First-principles data

pre-reaction complex of the gas-phase ligand exchange WO(CH3)3F + Al(CH3)3 → WO(CH3)4 + Al(CH3)2F, 2S+1 = 1 by ωB97X-D3(BJ) → entropy relative to the separated reactants at 298 K and 1 bar -171.9 J/(mol K), Hirshfeld charge of the first reactant fragment 0.33 e
reaction O2* → 2 O* on Si-terminated ZrSi2(021) (axes c < a < b) by RPBE//rev-vdW-DF2 (remark: it probably has a faster way to split; the saddle is mainly another motion than the bond's breaking) → forward activation barrier from the adsorbed reactant 0.09 eV, transition-state energy referenced to the vapour-phase reactant -2.13 eV
NbC (niobium monocarbide) (Fm-3m), vacancy-mediated migration of Li, Nb-site substitutional–vacancy pair, vacancy also on the Nb site by r2SCAN (remark: not checked against measurements; activation energies built on it missed their lab check) → E_m (3D) 4.27 eV, maximum saddle-point energy of the dopant-moving jumps, with the lowest dopant–vacancy pair as zero 1.83 eV
gas-phase protolysis Cu(hfac)(cod) + HI → Cu(cod)I + Hhfac, Hhfac: hexafluoroacetylacetone (enol), cod: 1,5-cyclooctadiene, hfac: hexafluoroacetylacetonate by PW6B95-D3(BJ)//ωB97X-D3(BJ) (remark: the same calculation in ωB97M-V missed its lab check on transition metals' reaction enthalpies) → reaction enthalpy ΔH_r (298 K) -13.2 kJ/mol